Computed values

r²SCAN+rVV10 predicts that a shorted capacitor of polar (Pca21) ZrO2 (001) between Ti-ended TiN(111) electrodes (8 cation planes thick, rock-salt TiN strained to fit the film, abrupt single-domain model, polarization counted from cubic fluorite, with 1/2 O added for each outermost cation at its top interface, polarized toward the top interface, at the interface that the polarization points toward) (remark: not checked against measurements; the film reconstructed here) has a distance from the film's outermost cations to the electrode's first plane of 2.70 Å, a buckling of the electrode's first plane of 0.34 Å, a Bader charge of the nearer half of the electrode of 8.70 e/nm², a mean Bader charge of the film's outermost O of -1.41 e and a greatest height of the film's O beyond its outermost cations of 1.58 Å.